Simulation summary

formula, case, functional, remark, calculated gap between occupied and unoccupied bands of the doped supercell at the sampled k-points [eV]
Se-site-doped 2H-WSe2 (P63/mmc) with an atomic ratio F/(Se + F) of 1% (3.2×10²⁰ cm⁻³), "bulk layered, fixed cell of the undoped crystal (r2SCAN+rVV10), periodic neutral dopants, mirror-only m site, SOC excluded", r2SCAN on r2SCAN+rVV10 geometries, "not checked against measurements; another form is close in energy, and other methods may prefer it; other states lie between the host-like edges", 0.740
"hexagonal SiC (4H, P6₃mc) with 3.0×10²¹ Mg atoms/cm³ occupying 6.25% of the C positions", "periodic array of neutral dopants, site beside 4 Si (quasi-cubic), at the undoped r2SCAN lattice, site symmetry 1, no spin-orbit coupling", HSE06 on r2SCAN geometries, "not checked against measurements; the structure may be peculiar to so small a cell; another form is close in energy, and other methods may prefer it", 0.497
"hexagonal SiC (4H, P6₃mc) with 3.0×10²¹ Se atoms/cm³ occupying 6.25% of the C positions", "neutral dopant in a periodic supercell, hexagonal site with 4 Si neighbors, undoped r2SCAN lattice parameters, 3m site symmetry, without SOC", TASK on r2SCAN geometries, "not checked against measurements; the structure may be peculiar to so small a cell; another form is close in energy, and other methods may prefer it", 0.796